diamond (C), Mg-O pair (MgC–OC), lowest formation energy configuration for each q by r2SCAN → defect relaxation volume in charge state -2 at E_F = E_VBM 12.7 Å3, V_rel (q = -2, E_F = CBM) 11.0 Å3, lowest (most negative or least positive) strain derivative of the formation energy among defect orientations, (001) biaxial tension, charge state -2, Fermi level at the valence band maximum -765 meV/%, upper bound over defect orientations of the formation energy change per unit tensile biaxial strain in the (001) plane, charge -2, Fermi level at VBM -379 meV/%, rate of change of the formation energy with uniaxial-stress tensile strain along [110], q = -2, Fermi energy at the valence band edge, lowest value over orientations -461 meV/%, strain coefficient of the formation energy (tension positive) for uniaxial loading along [110] with free lateral relaxation, most positive over orientations, charge -2, Fermi level at E_V -148 meV/%
B2 Hf1 [P6/mmm, no. 191], O diffusing interstitially, at the highest-energy saddle point for 3D diffusion, O coordinated by 2 B by r2SCAN (remark: rough, from a coarse k-mesh) → defect relaxation volume 11.2 Å3